a (100)-oriented PtIrSi2 surface in #31 (3.5 Å thin film) was studied in GGA-PBE, where its N(E) within ~0.4 eV of E_F equals 0.592 states/eV per atom.
Within GGA-PBEsol, a neutral K-on-In antisite in KIn2Ga2 in I4/mmm (25-atom cell) is found to have a N(E) within ~0.4 eV of E_F of 0.322 states/eV per atom.